{"formula": "rhombohedral CdSrF4", "sg": "No. 166", "case": "Ag substitutional on Sr (AgSr), 1 in 4", "xc": "HSE06@PBE", "calculated energy separation between the highest filled and lowest empty states [eV]": 2.612, "total magnetic moment per cell [Bohr magnetons]": 1, "maximum site-projected spin moment [Bohr magnetons]": 0.557}
{"formula": "orthorhombic NiTa2S5", "sg": "No. 63", "case": "La substitutional on Ta (LaTa), 25% La", "xc": "PBE+D3(BJ)", "calculated energy separation between the highest filled and lowest empty states [eV]": 0.000}
{"formula": "monoclinic ordered Ge0.8Si0.2", "sg": "No. 12", "case": "neutral Ge vacancy (VGe) (site 2 of 4), 30-atom cell", "xc": "LDA", "calculated energy separation between the highest filled and lowest empty states [eV]": 0.000}
{"formula": "rhombohedral Ga4Sc12CN15", "sg": "No. 160", "xc": "HSE", "calculated energy separation between the highest filled and lowest empty states [eV]": 0.562, "maximum site-projected spin moment [Bohr magnetons]": 0.409}